Calculated properties

| Crystal | Space group | Method | Distance between nearest germanium atoms [Å] | First-neighbor distance r(Ge–As) [Å] | First-neighbor distance r(Zr–As) [Å] |
|---|---|---|---|---|---|
| ZrGeAs | Pnma | r²SCAN | 2.57 | 2.75 | 2.79 |